NaMgTeI (P3m1) / PET-OMAD-S (machine-learned potential) (remark: without LO-TO splitting) / maximum zone-center phonon frequency (no LO-TO splitting) 268 1/cm
α-PbO2-type germanium dioxide, +4.5% shear deformation between [010] and [100] / PBEsol (remark: without LO-TO splitting) / maximum zone-center phonon frequency (no LO-TO splitting) 793 1/cm; vs experiment: unstrained GeO2 (rutile, P42/mnm): highest zone-centre phonon 870 cm⁻¹ (single crystal, B2g, Raman)
KCsO (#129) / LDA (remark: without LO-TO splitting) / maximum zone-center phonon frequency (no LO-TO splitting) 363 1/cm
Ba2RuH6 (Fm-3m) / PBEsol (remark: without LO-TO splitting) / maximum zone-center phonon frequency (no LO-TO splitting) 1733 1/cm
Rb6Te2SeS (P3) / HSE06 (remark: without LO-TO splitting) / maximum zone-center phonon frequency (no LO-TO splitting) 376 1/cm
AuNO2F6 (#10), at a pressure of 2 GPa / HSE06+D3(BJ) (remark: without LO-TO splitting) / maximum zone-center phonon frequency (no LO-TO splitting) 2526 1/cm
Ba3Al2MoO9 (#164), at a pressure of 4 GPa / B3LYP+SOC (remark: without LO-TO splitting) / maximum zone-center phonon frequency (no LO-TO splitting) 758 1/cm
LiMoOsAl (#216), (001) plane strained biaxially by +2.4% / PET-OMat-S (machine-learned potential) (remark: without LO-TO splitting) / maximum zone-center phonon frequency (no LO-TO splitting) 457 1/cm